DFT results

YTiPt [P-62m, #189] by DFT-PBEsol -> 589 nm reflectivity 52.87 %, refractive index at 589 nm 2.913, extinction coefficient at 589 nm 3.068, refractive index at 193 nm 1.194, extinction coefficient at 193 nm 1.844
(10-10)-oriented Ti4Ir3 surface [P63/m, #176], 12.9 Å thin film by DFT-PBEsol -> work function 3.85 eV
BiSbSSeTe [C2/m, #12] by PBEsol+D3 (remark: doubtful: it includes the strain energy of another functional's geometry) -> formation energy referenced to the C2/m phases of Sb2SSeTe and Bi2SSeTe -6.855 meV/atom
BeCd2ZnS4 [R3m], (11-20) surface, 9.6 Å film by vdW-DF2 (remark: doubtful: it includes the strain energy of another functional's geometry) -> surface energy γ 0.22 J/m²
Zn5CdS2SeTe3 [Cm] by PET-OMat-S (machine-learned potential) -> bulk modulus 49 GPa
TiPd4Al3 [R-3m, #166], V_Al (q = 0) (site 2 of 2), calculated in a cell of 32 atoms by hybrid DFT (HSE06) -> electronic DOS in a window of about ±0.4 eV centered on the Fermi energy 0.371 states/eV per atom
PuGa2 [Fd-3m, #227] by DFT-PBEsol -> average volume per atom 18.5 Å3/atom
Ga2AlAs3 [I-4m2], neutral As-on-Ga antisite, 30-atom cell by DFT (r2SCAN) -> calculated largest gap near EF 0.702 eV, calculated energy gap between occupied and unoccupied states 0.702 eV
Cd2Ge2P3As [C2, #5] by WC -> directional harmonic mean hole mass ⟨1/mh*⟩⁻¹ 0.093 m₀
TiTaWMo [F-43m, #216], Re_Mo, 1/8 substitution by DFT-PBEsol -> electronic DOS in a window of about ±0.4 eV centered on the Fermi energy 1.109 states/eV per atom
SrI2 [Pbca], Te substituting for I (3-fold site), 1 in 16 by DFT-PBEsol -> calculated largest gap near EF 2.758 eV, calculated energy gap between occupied and unoccupied states 0.491 eV
Nb6AgHg3 [Amm2, #38] by PET-MAD-S 1.6 (machine-learned potential) -> bulk modulus 129 GPa
(11-20)-oriented CsBiSTe surface [R3m, #160], 10.9 Å thin film by DFT (r2SCAN) -> E_vac − E_CBM 2.56 eV
(100)-oriented LaHfNbN3 surface [P21/m, #11], 16.7 Å thin film by vdW-DF-C09 -> work function 2.73 eV
HfPt6Ag [P4/mmm, #123], Pt_Ag (q = 0), relative to the pure elements, supercell of 32 atoms by DFT (r2SCAN) -> E_form 0.07 eV
iridium triarsenide [Im-3, #204], Ni_Ir, 1/8 substitution by hybrid DFT (HSE06) (remark: doubtful: it includes the strain energy of another functional's geometry) -> substitution energy 2.16 eV
Na2MnZrSe4 [P2/m, #10], Zr_i (q = 0), relative to the pure elements, supercell of 32 atoms by DFT (r2SCAN) (remark: not the ground state) -> E_form -0.09 eV
monoclinic As2Se3 [P21/c], Bi substituting for Se (site 2 of 3), 1 in 24 by DD-RSH-CAM -> calculated largest gap near EF 1.063 eV, calculated energy gap between occupied and unoccupied states 1.063 eV, total spin magnetic moment of the cell 1 μ_B, highest spin magnetic moment among all atomic sites 0.379 μ_B; vs experimental value: undoped As2Se3 (P21/c): band gap 2.1 eV (crystalline)
VMo3Ge5Si3 [Pm, #6], v_Si (q = 0) (next to 3 Ge, 4 Mo, 2 Si and 1 V), calculated in a cell of 24 atoms by HSE12s -> electronic DOS in a window of about ±0.4 eV centered on the Fermi energy 0.326 states/eV per atom
ScIn6GaN8 [C2/m], neutral In vacancy (site 2 of 3), 32-atom cell by HISS -> calculated largest gap near EF 0.372 eV, calculated energy gap between occupied and unoccupied states 0.000 eV, total spin magnetic moment of the cell 3 μ_B, highest spin magnetic moment among all atomic sites 0.583 μ_B
Ba3SrPt3 [R-3], (0001) surface, 12.0 Å film by DFT (r2SCAN) -> surface energy γ 0.40 J/m²
SrB2PtO6 [R-3, #148] by GW (G0W0@PBE) -> calculated largest gap near EF 4.185 eV, calculated energy gap between occupied and unoccupied states 4.185 eV
ditungsten boride [I4/mcm, #140], Fe_W, x_Fe = 25% by DFT (LDA) -> electronic DOS in a window of about ±0.4 eV centered on the Fermi energy 0.671 states/eV per atom, spin polarization near the Fermi level -13.56 %, total spin magnetic moment of the cell 0.506 μ_B, highest spin magnetic moment among all atomic sites 0.516 μ_B
Ca3LaZn8 [P3, #143], V_Ca (q = 0) (next to 1 Ca, 3 La and 12 Zn), relative to the pure elements, supercell of 36 atoms by TM (remark: doubtful: it includes the strain energy of another functional's geometry) -> E_form 1.41 eV
LiTiP2O7 [P21], Si substituting for P (site 2 of 2), 1 in 8 by PET-OMat-S (machine-learned potential) -> substitution energy -2.38 eV
CdSnSb2, (110) film, about 14 Å thick, with Bi for the outermost Sb by DFT-PBEsol -> E_vac − E_CBM 4.25 eV
(101)-oriented Lu2MoO6 surface [I-42m, #121], 11.6 Å thin film by hybrid DFT (HSE06) -> calculated band gap 4.76 eV
Ir4Bi3AsS4 [R3] by DFT-PBEsol -> directional harmonic mean hole mass ⟨1/mh*⟩⁻¹ 0.410 m₀, GH 83.90 GPa, Young's modulus (Voigt–Reuss–Hill average) 212.7 GPa, frequency of the highest optical mode at Γ in the computed cell 361.8 cm^-1, formation energy referenced to the P213 phases of IrBiS and IrAsS 44.91 meV/atom, Hill-averaged Poisson ratio 0.267
Ba2AuP [R3m, #160] by BEEF-vdW -> effective mass of electrons 0.46 m₀
Ti3Ta4NbC4 [P3m1, #156], W_Nb, 1/4 substitution by hybrid DFT (HSE06) -> electronic DOS in a window of about ±0.4 eV centered on the Fermi energy 0.427 states/eV per atom
(11-20)-oriented NiSiP2 surface [P3m1, #156], 8.6 Å thin film by TASK -> calculated band gap 0.00 eV
NbMo8 [I4/mmm, #139] by DFT (r2SCAN) -> unit-cell parameter a 9.498 Å, cell parameter along the c axis 3.166 Å, calculated density 10.01 g/cm^3, mean distance to the closest neighbouring atom 2.716 Å, average distance between Mo and its 8 nearest neighbours 2.739 Å